Calculated properties

* interstitial C near the interface of nitrided SiO2 on 4H-SiC(11-20), 2.3 Å into the 4H-SiC from interface 2, bonded to 1 C + 1 N + 1 Si at charge +2, bonded to 4 Si at charge -1: HISS (remark: one site in one model; one charge is only metastable; the defect moves or rebonds away from this site; its depth differs with its charge; the same calculation in HSE06 missed its lab check) (+2/+1) charge transition level above the VBM of 4H-SiC -0.14 eV